diamond (carbon), Cᵢ, charge +1, spin 1/2, about D2 symmetry, nucleus: C with 4 C at 1.49 to 1.55 Å, 2.23 Å from the atom with the most spin, mean of 4 alike by DD-PBE0 on HSE06 geometries -> isotropic HFCC for ¹³C 25.2 MHz, b(¹³C) (where A∥ = a + 2b) 4.13 MHz, atomic spin population (Voronoi partitioning) 0.031 electrons
4H-silicon carbide, Nᵢ-P_Si complex, 4H polytype, charge +1, spin 1/2, on the quasi-cubic site of Si, about C1 symmetry, nucleus: C with 4 Si at 1.86 to 1.88 Å, 2.83 Å from the atom with the most spin, mean of 2 alike by HSE06 -> isotropic HFCC for ¹³C 13.3 MHz, b(¹³C) (where A∥ = a + 2b) 2.51 MHz, atomic spin population (Voronoi partitioning) 0.022 electrons, l = 0 projected spin population in the atom's PAW sphere 0.002 electrons, site-projected net spin of p character (PAW sphere) 0.011 electrons
silicon, Cᵢ-Au_Si complex, charge -2, spin 1/2, about Cs symmetry, nucleus: C with 3 Si at 1.81 to 1.86 Å, part of the defect and with the most spin by r2SCAN on HSE06 geometries (remark: another electronic state than HSE06's; in a test radical the isotropic part was over 25% off the all-electron value) -> isotropic HFCC for ¹³C 25.1 MHz, b(¹³C) (where A∥ = a + 2b) 14.1 MHz
wurtzite ZnO (P63mc), C on O's site, charge +1, spin 3/2, about C3v symmetry, nucleus: C with 4 Zn at 2.14 to 2.17 Å, part of the defect and with the most spin by PBEsol on HSE06 geometries (remark: this charge is never the stable one) -> isotropic HFCC for ¹³C 37.8 MHz, b(¹³C) (where A∥ = a + 2b) 0.53 MHz, atomic spin population (Voronoi partitioning) 1.711 electrons
ordered Hf₀.₅Zr₀.₅O₂ (Pc), C_O, polar orthorhombic phase, Hf and Zr in alternate (001) planes, charge +1, spin 1/2, on the O site with 2 Hf and 2 Zr at a mean 2.19 Å, about C1 symmetry, nucleus: C with 1 O at 1.43 Å, 2 Zr at 2.23 to 2.26 Å and 2 Hf at 2.36 to 2.53 Å, part of the defect and with the most spin by DD-PBE0 on HSE06 geometries (remark: this charge is never the stable one) -> isotropic HFCC for ¹³C 51.2 MHz, b(¹³C) (where A∥ = a + 2b) 61.8 MHz, atomic spin population (Voronoi partitioning) 0.636 electrons